r²SCAN+rVV10 predicts that UOIBr [Pc] has an electrons per atom (filled shells, U 6d) of 1.6, a band centre from the valence band top (filled shells, U 6d) of -4.19 eV, an electrons per atom (filled shells, U 5f) of 2.8, a band centre from the valence band top (filled shells, U 5f) of -0.92 eV, an electrons per atom (filled shells, O 2p) of 4.5 and a band centre from the valence band top (filled shells, O 2p) of -4.44 eV.
r²SCAN predicts that Nb2SbV [No. 40] has a mean Bader basin volume (Nb) of 16.6 Å³, a mean Bader basin volume (V) of 12.8 Å³ and a mean Bader basin volume (Sb) of 23.1 Å³.
r²SCAN+rVV10 gives BaIrLa [No. 166] a quadrupole coupling size (La) of 22.5 MHz and a highest NQR line (La) of 4.83 MHz.
r²SCAN predicts that As4LaMn6 [No. 187] has a formation energy of -0.56 eV/atom.